First-principles data

gaseous RuI(CO)2⁺, cation of: dicarbonyliodoruthenium by ωB97M-V//ωB97X-D3(BJ) => multiplicity of the electronic ground state 1